Simulation summary

1. Sn3Se4Te2 (P-3m1), -0.8% uniaxial strain along [11-20]: rVV10 density of states within about 0.2 eV of the Fermi level 0.387 states/eV per atom, energy relative to the unstrained cell 0.284 meV/atom, uniaxial stress, positive in tension -0.355 GPa
2. Ca$_{2}$AlF$_{8}$ (No. 12): HSE06 bulk modulus 56 GPa
3. NaLi$_{4}$NBr$_{2}$ (No. 166): r2SCAN formation energy -1.14 eV per atom
4. GdTlS$_{2}$ (No. 166): B1WC largest spin moment on one atom 6.846 μB
5. ordered Mg$_{0.5}$Zn$_{0.5}$O (No. 59), +3% (100) biaxial strain: MGGAC computed band gap 3.13 eV [measured: Mg0.5Zn0.5O (alloy): band gap 4.5 eV (film)]
6. Na$_{2}$La$_{2}$SSe$_{3}$ (No. 156): vdW-DF-cx computed smallest direct gap 2.208 eV
7. Y$_{2}$ZrP$_{3}$ (No. 139): PBEsol formation energy -1.59 eV per atom
8. SrPdAuSi$_{2}$ (No. 119), uniaxial strain ε = -2.4% along [110]: PBEsol lowest optical phonon at the zone centre (negative if imaginary) 59.60 cm⁻¹